Computed values

PBE predicts that the copper rhodium sulfide CuRh2S4 (I41/amd, No. 141) (remark: doubtful) has a D(E) averaged from about 0.4 eV below to about 0.4 eV above EF of 0.501 states/eV per atom.
PBEsol predicts that the strontium magnesium copper antimonide SrMgCuSb2 (P3m1, No. 156) has a D(E) averaged from about 0.4 eV below to about 0.4 eV above EF of 0.438 states/eV per atom.
PBEsol gives the (11-20) facet of Ni2SbTe2 (P63/mmc, No. 194) (film 3.9 angstroms in thickness) a D(E) averaged from about 0.4 eV below to about 0.4 eV above EF of 0.599 states/eV per atom.
PBEsol predicts that In3NPAs (P3m1, No. 156) has a D(E) averaged from about 0.4 eV below to about 0.4 eV above EF of 0.113 states/eV per atom.